DFT results

[LAK on r2SCAN geometries] amorphous InGaZnO4, O atom (bonded to 1 In, 1 Ga and 1 Zn; 2.74 Å from the defect) at interstitial H (charge -1; as H on metal; nearest metals Zn at 1.6 Å, Zn at 1.7 Å, Zn at 3.0 Å, Ga at 3.1 Å and Zn at 3.2 Å) (remark: such values missed their lab check; a learned potential made the glass; usually not the lowest form at this charge): C_Q (e²qQ/h) of ¹⁷O = 4.08 MHz